First-principles data

Q: What does r²SCAN+U and HSE06 give for the hafnium molybdenum oxide HfMoO4 (C2/m)?
A: The high-frequency dielectric constant is 5.34, the lattice contribution to the permittivity ε_latt is 21.4, the RI is 2.31, the double refraction is 0.417, the R (below Eg) is 0.157 and the electronic polarizability is 10.3 Å³ per formula unit.

Task: estimate the r²SCAN and r²SCAN+rVV10 result for SmSI (R-3m).
Answer: high-frequency dielectric constant 4.90, lattice contribution to the permittivity ε_latt 4.14, RI 2.21, double refraction 0.164, R (below Eg) 0.143 and electronic polarizability 13.2 Å³ per formula unit

Q: What does r²SCAN+U and HSE06 give for ZnCoPO5H (P-1)?
A: The high-frequency dielectric constant is 2.69, the lattice contribution to the permittivity ε_latt is 3.49, the RI is 1.64, the double refraction is 0.039, the R (below Eg) is 0.059 and the electronic polarizability is 9.15 Å³ per formula unit.

Experiment gives Bi2VO5.5 (alloy) a refractive index of 2.42 (visible range, exact wavelength not stated; sol-gel film annealed at 650 C, spectroscopic ellipsometry).
Task: estimate the hybrid DFT (HSE06) result for the bismuth vanadium oxide Bi4V2O11 (P-1).
Answer: high-frequency dielectric constant 5.22, RI 2.28, double refraction 0.051, R (below Eg) 0.153 and electronic polarizability 34.8 Å³ per formula unit

Task: estimate the r²SCAN and r²SCAN+rVV10 result for stannite SnCdAg2S4.
Answer: high-frequency dielectric constant 6.94, lattice contribution to the permittivity ε_latt 2.88, RI 2.63, double refraction 0.055, R (below Eg) 0.202 and electronic polarizability 30.7 Å³ per formula unit

Task: estimate the hybrid DFT (HSE06) result for Ca2VO7As (Cm).
Answer: high-frequency dielectric constant 3.02, RI 1.74, double refraction 0.038, R (below Eg) 0.073 and electronic polarizability 15.4 Å³ per formula unit

Q: What does r²SCAN+U and HSE06 give for FeSrP2O7 (P21/c)?
A: The high-frequency dielectric constant is 2.72, the lattice contribution to the permittivity ε_latt is 4.76, the RI is 1.65, the double refraction is 0.009, the R (below Eg) is 0.060 and the electronic polarizability is 12.3 Å³ per formula unit.

Experimentally, In2S3 (β, I41/amd) has an electronic permittivity of 6.5 (300 K, n-type). Experimentally, In2S3 (γ, P-3m1) has a refractive index of 2.84 (300 K, Sb-doped).
Q: What does hybrid DFT (HSE06) give for In2S3 (Fddd)?
A: The high-frequency dielectric constant is 6.84, the RI is 2.61, the double refraction is 0.049, the R (below Eg) is 0.200 and the electronic polarizability is 18.2 Å³ per formula unit.